Calculated properties

wurtzite AlN (P63mc) / DFT-r2SCAN / density: 3.28 g/cm3 / energy above the convex hull of competing phases: -1634 meV per atom / cohesive energy of the solid: 5.83 eV per atom; vs experiment: density = 3.28 g/cm³ (hexagonal), cohesive energy = 5.76 eV per atom (heats of formation)
gallium(III) fluoride (No. 221) / DFT-r2SCAN (remark: without LO-TO splitting) / highest Γ-point phonon frequency: 594 1/cm